Calculated properties

Within PBEsol, on the structure from B3LYP, Ba2ZnN2 (space group I4/mmm, no. 139) is found to have an ε∞ (PBEsol) of 7.07.

Sr4Cu3Mn2O4S4 (space group Ibam, no. 72) was studied in r²SCAN, where its formation energy per atom equals -1.90 eV per atom.

Within Boltzmann equation in r²SCAN+rVV10, Rb2CuTaTe4 (space group Fddd, no. 70) (temperature: 300) is found to have a BTE-calculated mean phonon thermal conductivity κph at room temperature using the r²SCAN functional of 0.49 W/m·K, a lowest principal lattice thermal conductivity at room temperature from the phonon Boltzmann equation with r2SCAN force constants of 0.25 W/m·K, a κL,max/κL,min at room temperature (r2SCAN, BTE) of 3.15, a r2SCAN BTE mode-averaged phonon linewidth normalized by frequency at room temperature of 5.55 % and an off-diagonal fraction κOD/κL at room temperature (BTE, r2SCAN) of 19.62 %.

MoRu3 (space group P-6m2) was studied in r²SCAN, where its total magnetic moment per atom equals 0.00 μB per atom.

ordered GaTe0.5Se0.5 (space group P-6m2, no. 187) was studied in r²SCAN+rVV10, where its formation energy per atom equals -0.51 eV per atom.

AuAlTe2 (space group I-42d) was studied in r²SCAN+rVV10, where its volume per atom equals 29.6 Å³ per atom.

Within r²SCAN, Zr3W3N (space group Fd-3m, no. 227) is found to have a bulk modulus B0 of 204 GPa.

PaSc2Fe (space group Pnma, no. 62) was studied in r²SCAN, where its width of the photon-energy interval showing hyperbolic behaviour equals 0.00 eV, its C* equals 3, its L* equals 77.3, its color coordinate a* equals 1, its color coordinate b* equals 3 and its smallest principal value of ħω_p equals 1.54 eV.

Within HSE, BaLa2ZnO5 (space group I4/mcm) is found to have a calculated smallest direct gap of 4.94 eV, a D_calc of 6.76 g/cc and an energy relative to competing phases of 11 meV atom⁻¹.

Cu2HgSnTe3Se (space group Cm, no. 8) was studied in r²SCAN+rVV10, where its volume per atom equals 28.3 Å³ per atom.

Ca3Nb2O8 (space group C2/m, no. 12) was studied in the Bethe-Salpeter equation for an X-ray absorption spectrum (on r²SCAN's bands) (remark: at one of O's 3 sites), where its X-ray absorption cross section at the first maximum of the oxygen K edge from the Bethe–Salpeter equation equals 2.02 Mb.

Bi2MoO6 (space group Cmce, no. 64) was studied in HSE06 with spin-orbit coupling, where its difference between the direct and fundamental band gaps (HSE06+SOC) equals 0.22 eV and its HSE06 band gap reduction due to spin-orbit coupling equals -0.04 eV.